We ran RPBE on a sheet of ZrSiCSn and found that its density of states within about 0.2 eV of the Fermi energy is 0.984 states/eV per atom.